Simulation summary

Within HSE06, an interstitial N atom (N_i) in wurtzite zinc monoxide [#186] (charge +1, spin 1, about Cs symmetry, nucleus: Zn with 3 O at 1.92 to 1.93 Å and 1 N at 2.07 Å, 2.07 Å from the atom with the most spin, mean of 2 alike) (remark: the isotropic part lacks core polarization) is found to have a ⁶⁷Zn Fermi contact parameter a of 2.11 MHz and an axial hyperfine parameter b(⁶⁷Zn) (where A∥ = a + 2b) of 3.63 MHz.